Task: estimate the vdW-DF-cx result for Au3Zn in P4/mmm, tetragonal.
Answer: density of states within about 0.2 eV of the Fermi level 0.276 states/eV per atom, mean Fermi velocity 11.48 10⁵ m/s, shear modulus (Hill average) 16.37 GPa, Young's modulus (Hill average) 47.43 GPa, elastic constant C11 164.2 GPa and elastic constant C12 147.0 GPa

Q: What does r2SCAN give for stannite Cu2HgSnSe4 in I-42m, tetragonal (+1% uniaxial strain along [110]) (remark: without LO-TO splitting)?
A: The top optical phonon is 228 cm⁻¹.

Q: What does r2SCAN give for HfVPd2Si4 in P4/mmm, tetragonal?
A: The energy of formation is -0.4 eV per atom.

Q: What does LDA give for scandium aluminate in P2_1/m, monoclinic?
A: The lowest optical phonon at the zone centre (negative if imaginary) is 124.3 cm⁻¹.

Q: What does PET-OMat-S (machine-learned potential) give for CaNiGeSi2 in I4mm, tetragonal (remark: without LO-TO splitting)?
A: The top optical phonon is 341 cm⁻¹.

Q: What does PET-OMAD-S+D3(BJ) (machine-learned potential) give for SrZrAs2O8 in C2/m, monoclinic (at 8 GPa)?
A: The volume is 13 Å³ per atom.

Task: estimate the PBEsol result for Mg5S4Se in I4/mmm.
Answer: lowest optical phonon at the zone centre (negative if imaginary) 76.37 cm⁻¹, mean lattice thermal conductivity at 300 K 8.290 W/(m K), lattice thermal conductivity across the c axis at 300 K 9.732 W/(m K) and mean lattice thermal conductivity at 300 K with a single isotope of each element 8.491 W/(m K)

Task: estimate the r²SCAN+rVV10 result for Mg2Zn2Se3Te in Cm, monoclinic.
Answer: volume 26 Å³ per atom